Computed values

At the harmonic transition-state theory on RPBE//rev-vdW-DF2 level, the reaction Ru(cymene)(chd)* → Ru(cymene)* + chd* on Ru(0001) precovered with 0.6 cymene per nm² (1.59 nm² cell, chd: 1,3-cyclohexadiene, cymene: p-cymene) (remark: DFT didn't follow the whole path; the saddle is mainly another motion than the bond's breaking; may be too fast, as any rise to the separated fragments isn't counted) shows a decadic logarithm of the reactive sticking coefficient at 300 °C in the absence of blocking by the layer of -52.3.

According to harmonic transition-state theory on RPBE//rev-vdW-DF2, the reaction Cu(dmap)2* → Cu(CH3N(CH3)CH2C(CH3)O)(dmap)* + H* on Al-terminated θ-CuAl2(001) precovered with 15.9 Al per nm² (1.83 nm² cell, dmap: 1-dimethylamino-2-propoxide) (remark: may be too fast, as any rise to the separated fragments isn't counted) has a reactive sticking coefficient at 300 °C (log10) of 0.0.

At the harmonic transition-state theory on r2SCAN+rVV10//rev-vdW-DF2 level, the decomposition of surface-bound Si2H6 to surface-bound SiH3SiH2 and H on Mo(110) with 8.0 coadsorbed O atoms per nm² (slab cell with a surface area of 1.12 nm²) (remark: the same calculation in rev-vdW-DF2 missed its lab check on clean surfaces' barriers; the layer rearranges into a higher form than its reference, and a lower one may exist) shows a decadic logarithm of the reactive sticking coefficient at 300 °C in the absence of blocking by the layer of 0.0.

According to harmonic transition-state theory on rev-vdW-DF2, the decomposition of surface-bound SiH4 to surface-bound SiH3 and H on Rh(111) with 7.0 coadsorbed Cl atoms per nm² (slab cell with a surface area of 1.01 nm²) (remark: this method missed its lab check on clean surfaces' barriers) has a decadic logarithm of the reactive sticking coefficient at 300 °C in the absence of blocking by the layer of 0.0.